Relaxed structures from a DFT study of SiI3 adsorbed on Co/Si-terminated CoSi(100) precovered with 7.7 O per nm²

They can include metastable forms and reference structures, such as a clean host or a free molecule. Learned potentials proposed many of the starting structures, and made any amorphous part.

A slab (Co48I3O9Si49), relaxed in rev-vdW-DF2 with the first 48 atoms held:
109
Lattice="12.4992 0 0 -3.1248 9.3744 0 0 0 25" pbc="T T F"
Co 0 2.219 6
Co 6.25 2.219 6
Co 3.125 5.344 6
Co 9.374 5.344 6
Co 0 8.469 6
Co 6.25 8.469 6
Si 0.983 0 6.055
Si 7.232 0 6.055
Si 4.107 3.125 6.055
Si 10.357 3.125 6.055
Si 0.983 6.25 6.055
Si 7.232 6.25 6.055
Si 4.687 0.58 6.874
Si 10.937 0.58 6.874
Co 2.468 1.562 6.929
Co 8.718 1.562 6.929
Si 1.562 3.704 6.874
Si 7.812 3.704 6.874
Co -0.657 4.687 6.929
Co 5.593 4.687 6.929
Si -1.562 6.829 6.874
Si 4.687 6.829 6.874
Co 2.468 7.812 6.929
Co 8.718 7.812 6.929
Co 4.687 2.468 8.21
Co 10.937 2.468 8.21
Co 1.562 5.593 8.21
Co 7.812 5.593 8.21
Co -1.562 8.718 8.21
Co 4.687 8.718 8.21
Si 0.58 1.562 8.264
Si 6.829 1.562 8.264
Si 3.704 4.687 8.264
Si 9.954 4.687 8.264
Si 0.58 7.812 8.264
Si 6.829 7.812 8.264
Co 5.344 0 9.139
Co 11.594 0 9.139
Si 3.125 0.983 9.084
Si 9.374 0.983 9.084
Co 2.219 3.125 9.139
Co 8.469 3.125 9.139
Si 0 4.107 9.084
Si 6.25 4.107 9.084
Co -0.906 6.25 9.139
Co 5.344 6.25 9.139
Si 3.125 7.232 9.084
Si 9.374 7.232 9.084
Co -0.001 2.226 10.39
Co 6.245 2.243 10.389
Co 3.158 5.338 10.413
Co 9.368 5.346 10.373
Si 0.983 6.265 10.419
Co 0.01 8.509 10.4
Co 6.239 8.476 10.378
Si 0.969 0.021 10.489
Si 4.123 3.142 10.537
Si 10.346 3.09 10.509
Si 7.241 0.071 10.561
Si 7.23 6.274 10.581
Si 10.864 0.497 11.322
Si 4.755 0.624 11.319
Si 7.76 3.65 11.301
Si 1.538 3.679 11.289
Co -0.688 4.658 11.318
Si -1.606 6.79 11.258
Si 4.748 6.839 11.3
Co 8.737 7.799 11.336
Co 2.455 7.856 11.262
Co 2.433 1.576 11.379
Co 8.759 1.544 11.47
Co 5.652 4.721 11.498
Co 1.484 5.601 12.487
Co 11.119 2.426 12.61
Co 8.147 5.558 12.636
Si 0.597 7.83 12.616
Co -1.535 8.65 12.563
Co 4.563 8.603 12.622
Co 4.541 2.408 12.681
Si 3.583 4.643 12.68
Si 10.183 4.601 12.937
Si 0.75 1.524 12.956
Co 11.576 0.176 13.396
Co 8.413 3.341 13.377
Co -0.834 6.382 13.394
Si 2.929 7.13 13.355
Si 3.132 0.832 13.533
Si 0.071 4.094 13.508
Si 9.161 7.31 13.544
Co 2.131 3.259 13.647
Co 4.927 6.193 13.629
Co 2.063 9.233 13.604
Si 9.152 1.175 13.702
Si 6.153 4.472 13.811
Si 6.377 1.585 14.044
Si 6.432 7.591 14.12
O 10.639 1.535 14.35
O -1.916 7.593 14.35
O -1.265 4.741 14.422
O 7.682 4.758 14.406
O 5.655 9.038 14.351
O 1.792 1.429 14.459
O 5.587 3.025 14.484
O 7.916 1.947 14.645
O 7.983 7.981 14.628
Si 4.19 6.085 15.632
I 2.251 8.195 16.027
I 2.618 4.09 16.113
I 5.46 6.354 17.742
